Calculations on GaIn₂Sb₃ in P3m1 with r²SCAN yield a C44 of 22.24 GPa, a ν (Hill average) of 0.275, a Vickers hardness (empirical model) of 3.685 GPa, a polycrystalline longitudinal sound velocity of 3.764 km s⁻¹, a v_t (polycrystal) of 2.098 km s⁻¹ and a Debye temperature from elastic wave velocities of 216.4 K.

Calculations on ordered Sn₀.₅Si₀.₅O₂ in Cmmm (biaxially strained by -0.5% in the (010) plane) with HSE06@PBE yield a calculated direct band gap of 4.169 eV.

With PBEsol, we obtain for FeTlCs₂F₆ in Fm3̄m a largest local spin magnetic moment μ_spin of 4.156 μ_B.

Calculations on PbCdCs₂Cl₆ in Fm3̄m with PBEsol yield a bulk elastic modulus of 30 GPa.

Calculations on Co₄Ta₅P₄ in I4/m with PBE yield a formation energy from the elements of -0.77 eV atom⁻¹.

With GFN1-xTB (tight binding), we obtain for Al4PAs3 in Amm2 (+1.8% shear strain between [001] and [010]) (remark: without LO-TO splitting) a maximum zone-center phonon frequency (no LO-TO splitting) of 395 cm-1.

With PBE+D3(BJ), we obtain for WSSe in P6̄m2 (biaxially strained by -2% in the (0001) plane) a low-frequency dielectric constant of 12.7.

With PBEsol, we obtain for LiInCo4Se8 in F-43m a volume of 19.0 A^3/atom.